Computed values

formula, theory, remark, log10 of the thermal desorption rate constant k_des in s⁻¹ at 200 °C, log10 of the thermal desorption rate constant k_des in s⁻¹ at 300 °C, log10 of the thermal desorption rate constant k_des in s⁻¹ at 400 °C
"SiCl₃N(CH₃)₂ adsorbed on the NiSi (010) facet terminated by nickel and silicon (b axis shortest, c axis longest)", detailed balance with unit sticking on r²SCAN+rVV10//rev-vdW-DF2, the same calculation in rev-vdW-DF2 missed its lab check on binding energies, 9.8, 11.1, 11.9